Computed values

Calculations on an N atom (in C6H18N3Zr; bonded to 2 C and Zr; one of 3 alike) of the adsorbed product of the step O-H* + Zr(NMe2)4 → O-Zr(NMe2)3* + HNMe2 on α-cristobalite SiO2(101) surface with 4.9 single silanol groups per nm² (areal coverage of 0.61 per square nanometer) with r2SCAN ΔSCF on r2SCAN+rVV10 geometries (remark: not checked against measurements; the product may have lower forms) yield a core-level N 1s binding-energy shift (relative to N bonded to 2 C and Zr in gaseous Zr(NMe2)4) of 0.28 eV, an initial-state part of the N 1s shift (relative to N bonded to 2 C and Zr in gaseous Zr(NMe2)4) of 0.77 eV and a final-state (screening) part of the N 1s shift (relative to N bonded to 2 C and Zr in gaseous Zr(NMe2)4) of -0.49 eV.
Calculations on an N atom (in C9H17HfN2O3; bonded to 2 C and Hf, and to Hf of the surface; one of 2 alike) of the adsorbed product of the step O-Hf(C5H5)(NMe2)2* + O3 → O-Hf(C5H5)(NMe2)(NMeCH2-OOOH)* (earlier: HfCp(NMe2)3 binds at O-H and loses NMe2 as HNMe2) on hydroxylated monoclinic HfO2(-111), with 2.3 terminal OH and 2.3 bridging OH per nm² (coverage 0.76 per nm²) with HSE06 ΔSCF on r2SCAN+rVV10 geometries (remark: not checked against measurements; the product may have lower forms) yield a core-level N 1s binding-energy shift (relative to N bonded to 2 C and Hf in gaseous HfCp(NMe2)3) of 0.29 eV.
Calculations on C on N's site next to Ge on Si's site in beta-Si3N4 in P63/m (charge +1, on the N site with 3 Si at 1.73 Å, atom: N with 2 Si at 1.72 to 1.73 Å and 1 Ge at 1.82 Å, 1.8 Å from the defect) with PBEsol ΔSCF on r2SCAN geometries (remark: such values missed their lab check) yield a core-level N 1s binding-energy shift (relative to the same site in the perfect crystal) of 0.49 eV and a core-level N 1s binding-energy shift (relative to the mean over N's sites in the perfect crystal) of 0.59 eV.
Calculations on S replacing N in wurtzite GaN (charge +1, atom: N with 4 Ga at 1.91 to 1.96 Å, 3.3 Å from the defect) with PBEsol ΔSCF on r2SCAN geometries (remark: such values missed their lab check) yield a core-level N 1s binding-energy shift (relative to the perfect crystal) of 0.46 eV.
With r2SCAN ΔSCF on r2SCAN+rVV10 geometries, we obtain for an N atom (in C10H24MoN3; bonded to 2 C and Mo) of the adsorbed product of the step Si-H* + Mo(NtBu)2(NMe2)2 → Si-Mo(NtBu)2(NMe2)* + HNMe2 on Si(100)-(2×1):H with H–Si–Si–H dimers (areal coverage of 0.85 per square nanometer) (remark: not checked against measurements; the product may have lower forms) a core-level N 1s binding-energy shift (relative to N bonded to 2 C and Mo in gaseous Mo(NtBu)2(NMe2)2) of 0.13 eV, an initial-state part of the N 1s shift (relative to N bonded to 2 C and Mo in gaseous Mo(NtBu)2(NMe2)2) of 1.56 eV and a final-state (screening) part of the N 1s shift (relative to N bonded to 2 C and Mo in gaseous Mo(NtBu)2(NMe2)2) of -1.43 eV.
Calculations on an N atom (bonded to 2 C and Ta; one of 2 alike) of intact adsorbed Ta(NMe2)5 on clean Ru(0001) (areal coverage of 0.99 per square nanometer) with PBEsol ΔSCF on r2SCAN+rVV10 geometries (remark: not checked against measurements; at best metastable, as a reacted form is lower; the hole is probably overscreened in this small cell; a charge-transfer final state, so the main line may lie higher) yield a core-level N 1s binding-energy shift (relative to N bonded to 2 C and Ta in gaseous Ta(NMe2)5, 1.44, 1.45 and 2.03 Å from its heavy neighbours, after adding the adsorbate-free surface's work function) of 0.24 eV.
Calculations on an N atom (bonded to 1 H at 1.01 Å and 2 Si at 1.70 to 1.74 Å; 5.1 Å from the defect's centre; 2.9 Å into the amorphous Si3N4 from the interface) at an N vacancy (charge -3; 5.8 Å into the amorphous Si3N4 from the interface) in a stack of SiO2/Si3N4 with r2SCAN ΔSCF on HSE06 geometries (remark: atoms' shifts narrowly missed their lab check; one small model of the interface; atoms move off their sites) yield a core-level N 1s binding-energy shift (relative to the mean line inside the amorphous Si3N4 without the defect) of -0.26 eV.
With r2SCAN ΔSCF, we obtain for an Al interstitial in 2H-AlN (charge +3, atom: N with 5 Al at 1.87 to 2.15 Å, 2.1 Å from the defect) (remark: such values missed their lab check) a core-level N 1s binding-energy shift (relative to the perfect crystal) of 2.30 eV, an initial-state part of the N 1s shift (relative to the perfect crystal) of 2.45 eV and a final-state (screening) part of the N 1s shift (relative to the perfect crystal) of -0.15 eV.
With r2SCAN ΔSCF on r2SCAN+rVV10 geometries, we obtain for an N atom (bonded to 2 C and Hf, and to 2 Mo of the surface) of intact adsorbed Hf(NMe2)4 on Mo(110)-(2×1) with 0.5 ML of O in threefold hollow sites (areal coverage of 0.89 per square nanometer) (remark: not checked against measurements; partly dissociated, with a bond stretched by over 18%; at best metastable, as a reacted form is lower) a core-level N 1s binding-energy shift (relative to N bonded to 2 C and Hf in gaseous Hf(NMe2)4, after adding the adsorbate-free surface's work function) of 0.55 eV, an initial-state part of the N 1s shift (relative to N bonded to 2 C and Hf in gaseous Hf(NMe2)4, after adding the adsorbate-free surface's work function) of 2.92 eV and a final-state (screening) part of the N 1s shift (relative to N bonded to 2 C and Hf in gaseous Hf(NMe2)4, after adding the adsorbate-free surface's work function) of -2.37 eV.
With r2SCAN ΔSCF on r2SCAN+rVV10 geometries, we obtain for an N atom (bonded to 2 H and C, and to Ru of the surface) of intact adsorbed tBuNH2 on bare RuAl(110) (coverage 1.00 per nm²) (remark: not checked against measurements) a core-level N 1s binding-energy shift (relative to N bonded to 2 H and C in gaseous tBuNH2, after adding the adsorbate-free surface's work function) of -0.05 eV, an initial-state part of the N 1s shift (relative to N bonded to 2 H and C in gaseous tBuNH2, after adding the adsorbate-free surface's work function) of 2.73 eV and a final-state (screening) part of the N 1s shift (relative to N bonded to 2 H and C in gaseous tBuNH2, after adding the adsorbate-free surface's work function) of -2.78 eV.
Calculations on an N atom (bonded to 2 Si at 1.69 to 1.70 Å and 1 Ga at 1.92 Å; 1.1 Å into the amorphous Si3N4 from the interface at the metal face (0001) of Al0.25Ga0.75N) in a stack of Si3N4 on polar-face Al0.25Ga0.75N with PBEsol ΔSCF on HSE06 geometries (remark: atoms' shifts narrowly missed their lab check; one small model of the interface; includes this model's interface dipole) yield a core-level N 1s binding-energy shift (relative to the mean line inside the Al0.25Ga0.75N) of -0.38 eV, an initial-state part of the N 1s shift (relative to the mean line inside the Al0.25Ga0.75N) of -0.87 eV and a final-state (screening) part of the N 1s shift (relative to the mean line inside the Al0.25Ga0.75N) of 0.49 eV.
With PBEsol ΔSCF on r2SCAN+rVV10 geometries, we obtain for an N atom (bonded to 2 C and Si, and to Zn of the surface) of intact adsorbed SiMe3(NMe2) on pristine surface of amorphous InGaZnO4 (areal coverage of 0.86 per square nanometer) (remark: not checked against measurements; one small patch, and a learned potential made the glass) a core-level N 1s binding-energy shift (relative to N bonded to 2 C and Si in gaseous SiMe3(NMe2)) of 1.51 eV.
Calculations on N replacing O adjacent to Sn replacing In in bixbyite In2O3 in Ia-3 (charge 0, on the In site with 6 O at 2.18 Å, atom: N with 1 Sn at 2.07 Å and 3 In at 2.12 to 2.19 Å, part of the defect) with PBEsol ΔSCF on r2SCAN geometries (remark: such values missed their lab check) yield a core-level N 1s binding-energy shift (relative to N on O's site at charge -1) of 0.66 eV.
With HSE06 ΔSCF on r2SCAN geometries, we obtain for C replacing N in BN in F-43m (charge -1, atom: N with 4 B at 1.54 to 1.59 Å, 2.6 Å from the defect) (remark: such values missed their lab check) a core-level N 1s binding-energy shift (relative to the perfect crystal) of -0.84 eV.